{"compound": "Cl4ErLi", "space_group": "P2/c", "method": "PBEsol, with the gap widened to HSE06's", "remark": "4f levels left out", "electronic permittivity with the gap widened to HSE06's": 2.9, "static permittivity with the gap widened to HSE06's": 9.2}
{"compound": "N3TiY2", "space_group": "I4/mmm", "method": "DFT (r2SCAN)", "volume [Å³ per atom]": 13.0}
{"compound": "BiFeO15Pb4Ti4", "space_group": "Cmm2", "method": "r2SCAN+U", "largest atomic moment [μB]": 3.77, "magnetisation [T]": 0.00, "lead of parallel spins over the best other order [meV per magnetic atom]": -19}
{"compound": "Ag2CuS4Sb", "space_group": "I-4", "method": "DFT (r2SCAN)", "volume [Å³ per atom]": 22.4}
{"compound": "Al4CO4 (aluminium tetraoxycarbide)", "space_group": "Cmc2_1", "system": "temperature: 300", "method": "hybrid DFT (HSE06)", "lattice thermal conductivity in its best direction at 300 K by the Boltzmann equation in HSE06 [W/(m K)]": 60.58, "mean lattice thermal conductivity with one isotope of each element at 300 K by the Boltzmann equation in HSE06 [W/(m K)]": 48.64, "share of the heat-carrying phonons' scattering that is by four-phonon collisions at 300 K by the Boltzmann equation in HSE06 [%]": 3.2, "free path beyond which half of the heat is carried at 300 K by the Boltzmann equation in HSE06 [nm]": 204.1, "lattice thermal conductivity along a at 300 K by the Boltzmann equation in HSE06 [W/(m K)]": 60.58, "lattice thermal conductivity along b at 300 K by the Boltzmann equation in HSE06 [W/(m K)]": 37.91}
{"compound": "Gd2Co7-type Fe7Th2", "method": "phonons alone in PBEsol, with the spins held in order, at 300 K", "phonon-limited mean free path of electrons at 300 K [nm]": 2.0, "phonon-limited resistivity at 300 K [μΩ cm]": 125.13}
{"compound": "Pr2Ga", "space_group": "Pnma", "method": "r2SCAN+rVV10, with independent particles", "film's extinction coefficient k at 193 nm": 1.89, "film's refractive index n at 193 nm": 1.10}
{"compound": "rhombohedral BiFeO3", "space_group": "R3c", "method": "r2SCAN+U", "formation energy [eV per atom]": -1.53}
{"compound": "BaMg2S3", "space_group": "Immm", "system": "(010) surface", "method": "DFT (r2SCAN)", "surface energy [J/m²]": 0.48}
{"compound": "Ag4Ca3", "space_group": "R-3", "method": "DFT-PBEsol", "formation energy [eV per atom]": -0.27}
{"compound": "BaGeO6Te", "space_group": "P312", "system": "temperature: 300", "method": "hybrid DFT (HSE06)", "lattice thermal conductivity in its best direction at 300 K by the Boltzmann equation in HSE06 [W/(m K)]": 9.91, "mean lattice thermal conductivity with one isotope of each element at 300 K by the Boltzmann equation in HSE06 [W/(m K)]": 8.17, "share of the heat-carrying phonons' scattering that is by four-phonon collisions at 300 K by the Boltzmann equation in HSE06 [%]": 6.3, "free path beyond which half of the heat is carried at 300 K by the Boltzmann equation in HSE06 [nm]": 24.5, "lattice thermal conductivity along a at 300 K by the Boltzmann equation in HSE06 [W/(m K)]": 9.91, "lattice thermal conductivity along b at 300 K by the Boltzmann equation in HSE06 [W/(m K)]": 9.91}
{"compound": "OSiSr3", "space_group": "Pnma", "method": "DFT (r2SCAN)", "density [g/cm³]": 3.97, "energy above competing phases [meV/atom]": -19, "cohesive energy [eV/atom]": 4.07}
{"compound": "Ca2MgPd2", "space_group": "Immm", "method": "DFT (r2SCAN)", "formation energy [eV per atom]": -0.66}
{"compound": "Sn4TcTi", "space_group": "I422", "method": "DFT (r2SCAN)", "shear modulus [GPa]": 69, "Young's modulus [GPa]": 172}
{"compound": "zircon thorium orthogermanate", "method": "DFT (r2SCAN)", "lattice thermal conductivity along a at 300 K by the Boltzmann equation in r2SCAN [W/(m K)]": 10.69, "lattice thermal conductivity along b at 300 K by the Boltzmann equation in r2SCAN [W/(m K)]": 10.69, "lattice thermal conductivity along c at 300 K by the Boltzmann equation in r2SCAN [W/(m K)]": 12.26, "free path beyond which half of the heat is carried at 300 K by the Boltzmann equation in r2SCAN [nm]": 56.3, "mean lattice thermal conductivity with one isotope of each element at 300 K by the Boltzmann equation in r2SCAN [W/(m K)]": 11.25, "share of the heat-carrying phonons' scattering that is by four-phonon collisions at 300 K by the Boltzmann equation in r2SCAN [%]": 3.8}
{"compound": "Bi3S2Te2", "space_group": "C2/m", "method": "r2SCAN+rVV10", "net magnetic moment [μB per atom]": 0.00}
{"compound": "C2Cr4GaZn", "space_group": "P-6m2", "system": "nonmagnetic calculation", "method": "DFT (r2SCAN)", "formation energy [eV per atom]": 0.04}
{"compound": "Ir2Nb", "space_group": "I4_1/amd", "method": "DFT (r2SCAN)", "ratio of the second-greatest to the greatest of the three principal plasma energies": 1, "share of sunlight that a flat surface absorbs [%]": 39, "transmittance of daylight through a film 10 nm thick [%]": 10, "plasmonic quality −ε1/ε2 at 633 nm": 0.00, "reflectance at 633 nm [%]": 62, "contrast of the reflectance between polarisations at 633 nm [points]": 4}
{"compound": "Mg2Ti3O8", "space_group": "P31c", "method": "r2SCAN+rVV10", "shear modulus [GPa]": 68, "Young's modulus [GPa]": 174}
{"compound": "IrRe", "space_group": "P-6m2", "method": "DFT (r2SCAN)", "net magnetic moment [μB per atom]": 0.00}
{"compound": "In2Sr3Zn3", "space_group": "Cmcm", "method": "DFT (r2SCAN)", "resistivity at 300 K of a square wire 8 nm wide in r2SCAN, with any correction for spin-orbit coupling [μΩ cm]": 54.1, "Drude lifetime of the electrons at 300 K in r2SCAN, with any correction for spin-orbit coupling [fs]": 9.2, "phonon-limited resistivity at 77 K by Ziman's formula in r2SCAN, with any correction for spin-orbit coupling [μΩ cm]": 12.71, "plasma energy in r2SCAN, with any correction for spin-orbit coupling [eV]": 2.99, "rise of the phonon-limited resistivity with temperature at 300 K in r2SCAN, with any correction for spin-orbit coupling [% per K]": 0.343, "ratio of the highest to the lowest resistivity by direction in r2SCAN, with any correction for spin-orbit coupling": 3.07}
{"compound": "Ca3MgSe4", "space_group": "Cmmm", "system": "temperature: 300", "method": "DFT (r2SCAN)", "lattice thermal conductivity in its best direction at 300 K by the Boltzmann equation in r2SCAN [W/(m K)]": 5.63, "mean lattice thermal conductivity with one isotope of each element at 300 K by the Boltzmann equation in r2SCAN [W/(m K)]": 5.48, "share of the heat-carrying phonons' scattering that is by four-phonon collisions at 300 K by the Boltzmann equation in r2SCAN [%]": 17.0, "free path beyond which half of the heat is carried at 300 K by the Boltzmann equation in r2SCAN [nm]": 30.5, "lattice thermal conductivity along a at 300 K by the Boltzmann equation in r2SCAN [W/(m K)]": 4.89, "lattice thermal conductivity along b at 300 K by the Boltzmann equation in r2SCAN [W/(m K)]": 5.54}
{"compound": "ordered In0.75Al0.25N", "space_group": "Cm", "method": "DFT (r2SCAN)", "formation energy [eV per atom]": -0.41}
{"compound": "BiS3Sc", "space_group": "Pnma", "method": "hybrid DFT (HSE06)", "calculated least direct gap [eV]": 2.54}